Computed values

LaPPd2Pt (P4/nmm) | DFT (r2SCAN) | bare Drude plasma energy 3.45 eV | lowest principal unscreened plasma frequency 3.25 eV | lowest volume plasmon energy Ep 13.29 eV | solar absorptance of an opaque sample 46 % | VLT (10 nm film) 28 % | width of the hyperbolic frequency range 0.00 eV
In5Pt2Zr4 (P2/m) | DFT (r2SCAN) | bare Drude plasma energy 3.03 eV | lowest principal unscreened plasma frequency 2.26 eV | lowest volume plasmon energy Ep 13.51 eV | solar absorptance of an opaque sample 43 % | VLT (10 nm film) 20 % | width of the hyperbolic frequency range 0.00 eV
PdPt4W (Pmmm) | DFT (r2SCAN) | bare Drude plasma energy 5.35 eV | lowest principal unscreened plasma frequency 3.26 eV | Q_LSP (−ε′/ε″) at 633 nm 0.24 | solar absorptance of an opaque sample 30 % | VLT (10 nm film) 11 % | width of the hyperbolic frequency range 0.00 eV
Al4PtZn (I41/amd) | DFT (r2SCAN) | bare Drude plasma energy 6.91 eV | lowest principal unscreened plasma frequency 6.83 eV | lowest volume plasmon energy Ep 16.36 eV | Q_LSP (−ε′/ε″) at 633 nm 0.30 | solar absorptance of an opaque sample 32 % | VLT (10 nm film) 45 %
Ag7Mg3Zn2 (I4/mmm) | DFT (r2SCAN) | bare Drude plasma energy 8.08 eV | lowest principal unscreened plasma frequency 8.00 eV | lowest volume plasmon energy Ep 8.37 eV | Q_LSP (−ε′/ε″) at 633 nm 1.9 | solar absorptance of an opaque sample 16 % | VLT (10 nm film) 35 %
LaYRh6B4 (Pmmm) | DFT (r2SCAN) | bare Drude plasma energy 4.52 eV | lowest principal unscreened plasma frequency 2.61 eV | lowest volume plasmon energy Ep 12.71 eV | Q_LSP (−ε′/ε″) at 633 nm 0.13 | solar absorptance of an opaque sample 41 % | VLT (10 nm film) 30 %
AuMgY4Zn2 (R-3m) | DFT (r2SCAN) | bare Drude plasma energy 3.38 eV | lowest volume plasmon energy Ep 12.19 eV | solar absorptance of an opaque sample 46 % | VLT (10 nm film) 27 % | width of the hyperbolic frequency range 0.00 eV | mean ε2 over 800–2500 nm (interband only, no Drude term) 26
Y2Ni4ZnSi3 (P-4m2) | DFT (r2SCAN) | bare Drude plasma energy 4.45 eV | lowest principal unscreened plasma frequency 3.68 eV | lowest volume plasmon energy Ep 16.63 eV | Q_LSP (−ε′/ε″) at 633 nm 0.20 | solar absorptance of an opaque sample 40 % | VLT (10 nm film) 35 %